DFT results

Q: What does r²SCAN give for NaKMg₂BiSb (space group Aem2, orthorhombic)?
A: The energy of formation is -0.62 eV per atom.

Q: What does HSE06 give for NaLiPb₂Cl₆ (space group R3, rhombohedral) (remark: doubtful: it includes the strain energy of another functional's geometry)?
A: The energy of formation is -1.48 eV per atom.

Task: estimate the rMS-RPBEl result for Pb₂SnS₃ (space group Pmmn, orthorhombic).
Answer: energy of formation -0.37 eV per atom

Q: What does PBEsol+D3(BJ) give for CH₃Br (space group P2₁/c, monoclinic)?
A: The energy of formation is -0.26 eV per atom.